Simulation summary

formula & space group & method & density of electronic states g(E) within roughly 0.2 eV on either side of the Fermi level [states/eV per atom] & spin polarization near E_F [%] \\
\hline
YVO3 & Pm-3m, No. 221 & r²SCAN & 0.601 & 90.84 \\